## NbFeNiAs (Pmm2, orthorhombic)
r2SCAN+rVV10 results
remark: the magnetic order is undecided
magnetization M: 0.79 μB per atom

## Zr3TiN4 (R-3m, rhombohedral)
DFT-r2SCAN results
compression modulus: 266 GPa